crystal  system  functional  remark  result
methylated amorphous SiO2 with 2.8 Si-CH3/nm² and 1.4 OH/nm² (model of SiOCH)  reaction O-H* + Ru(dmbd)(CO)3 → O-Ru(CO)3(dmbd·H)* (Ru(dmbd)(CO)3 = tricarbonyl(2,3-dimethylbutadiene)ruthenium), in-plane cell area 1.45 nm², pressure of the gas 10 Pa  transition-state theory on optB88-vdW//r2SCAN+rVV10  r2SCAN+rVV10 missed its lab check on sticking probabilities; a lower path may exist; one patch of a glass that a learned potential made; the slab may have a lower form  Arrhenius activation energy referenced to the adsorbed state at 250 °C 1.11 eV; decadic logarithm of the rate coefficient in s⁻¹ for reaction out of the adsorbed state at 250 °C 1.4; base-10 logarithm of the reverse rate coefficient in s⁻¹ at 250 °C 1.8; log10 of the forward rate per site in s⁻¹ at 250 °C, ignoring the reverse reaction -5.6
InGaZnO4 (amorphous, quench rate = 3 K/ps)  O atom (bonded to 2 In and 1 Ga; 3.50 Å from the defect) at an O vacancy (charge +2; the missing O was bonded to 3 In; nearest metals In at 2.3 Å, In at 2.6 Å, In at 2.7 Å, Ga at 2.8 Å and Ga at 3.1 Å)  LAK on r2SCAN geometries  such values missed their lab check; a learned potential made the glass  NQCC C_Q for ¹⁷O 4.51 MHz